freestanding (-101)-oriented monoclinic HfO2 (P21/c) thin film with a thickness of 8 cation layers, with 1 × (O replaced by NH) on each face per 35 Å² cell / r2SCAN+rVV10 (remark: not checked against measurements) / mean effective coordination number CN_eff for cation plane 1 from the top surface and its counterpart from the bottom surface 5.2 / mean effective coordination number CN_eff for cation plane 2 from the top surface and its counterpart from the bottom surface 6.8 / mean effective coordination number CN_eff for cation plane 3 from the top surface and its counterpart from the bottom surface 6.7 / mean effective coordination number CN_eff for cation plane 4 from the top surface and its counterpart from the bottom surface 6.8
t-ZrO2 (100) slab in vacuum (P42/nmc, 8 cation layers), indexed on a 3.6 × 3.6 × 5.2 Å cell, bare / r2SCAN+rVV10 (remark: not checked against measurements; the film left that phase as it relaxed, and what it became depends on the search) / mean effective coordination number CN_eff for cation plane 1 from the top surface and its counterpart from the bottom surface 5.6 / mean effective coordination number CN_eff for cation plane 2 from the top surface and its counterpart from the bottom surface 6.5 / mean effective coordination number CN_eff for cation plane 3 from the top surface and its counterpart from the bottom surface 6.3 / mean effective coordination number CN_eff for cation plane 4 from the top surface and its counterpart from the bottom surface 6.4